A substitutional phosphorus impurity at the selenium site in Cu3NbSeTe3 (R3m) (1 in every 4 substituted) was studied in DFT-HSE06, where its theoretical widest gap near the Fermi level equals 1.515 eV and its theoretical gap between filled and empty levels equals 0.000 eV.
ScIn3Bi2O4 (Amm2) was studied in DFT-HSE06, where its formation energy equals -1.27 eV/atom.
Within DFT (LDA), a (100) slab of Sc2Cu2In (P4/mbm) (d_slab = 3.6 Å) is found to have a work function of 3.69 eV.
Within PBEsol+DMFT, W2Cr2CN3 (P-6m2) is found to have a largest lasting moment of a d shell in the paramagnet of 0.304 μB and a largest instantaneous moment of a d shell of 1.929 μB.